Task: estimate the MACE-MPA-0 (machine-learned potential) result for B2 PtAl(110) surface (10.8 Å slab).
Answer: E_surf 0.8 J m⁻²

Task: estimate the SevenNet-l3i5 (machine-learned potential) result for Pb₃Ba(0001) surface (space group R-3m, #166) (5.7 Å slab).
Answer: E_surf 0.1 J m⁻²

Q: What does rigid-ion Morse (force field) give for Ruddlesden-Popper barium orthostannate(001) surface (13.3 Å slab)?
A: The E_surf is 0.6 J m⁻².

Task: estimate the PBEsol result for wurtzite indium antimonide(10-10) surface (space group P6₃mc, #186) (15.9 Å slab).
Answer: E_surf 0.4 J m⁻²

Q: What does PBEsol give for Ag₅Cl₃Br₂(100) surface (space group Immm, #71) (5.9 Å slab)?
A: The E_surf is 0.4 J m⁻².

Q: What does PBE give for B2 SiRu(110) surface (10.3 Å slab) (remark: doubtful: it includes the strain energy of another functional's geometry)?
A: The E_surf is 1.5 J m⁻².

Task: estimate the MACE-MPA-0 (machine-learned potential) result for NiFe₂(0001) surface (space group P-3m1, #164) (7.4 Å slab).
Answer: E_surf 2.5 J m⁻²

Q: What does MACE-MPA-0 (machine-learned potential) give for beta-yttrium disilicate(110) surface (16.1 Å slab)?
A: The E_surf is 1.0 J m⁻².

Task: estimate the PET-OMat-S (machine-learned potential) result for PdCoFe₂(110) surface (space group P4/mmm, #123) (5.7 Å slab).
Answer: E_surf 2.0 J m⁻²

Task: estimate the PBE result for the (010) surface of VW2N3 (space group Amm2) (4.3 Å film).
Answer: E_surf 2.3 J m⁻²

Q: What does MACE-MPA-0 (machine-learned potential) give for TiZr₂N₃(001) surface (space group Immm, #71) (18.9 Å slab)?
A: The E_surf is 2.3 J m⁻².

In the lab, Fe (Im-3m) shows a mean surface energy of 1.95 J/m² (in ultra high vacuum or helium).
Q: What does PBE give for the (111) surface of Fe (space group Fm-3m) (13.8 Å film) (remark: doubtful: it includes the strain energy of another functional's geometry)?
A: The E_surf is 2.7 J m⁻².

Q: What does PBEsol give for the (11-20) surface of Mg2SSe (space group P3m1) (10.3 Å film) (remark: doubtful: it includes the strain energy of another functional's geometry)?
A: The E_surf is 0.6 J m⁻².

When GaP (zinc-blende, F-43m) is measured, the surface energy is 1.9 J/m² ((110) face).
Q: What does PBEsol give for 2H-gallium phosphide(11-20) surface (5.7 Å slab)?
A: The E_surf is 0.8 J m⁻².

Q: What does PBE give for W₂Ta(001) surface (space group Fmmm, #69) (20.3 Å slab) (remark: doubtful: it includes the strain energy of another functional's geometry)?
A: The E_surf is 3.1 J m⁻².

Q: What does PBE give for SnSi₂O₆(001) surface (space group C2/c, #15) (7.7 Å slab)?
A: The E_surf is 1.8 J m⁻².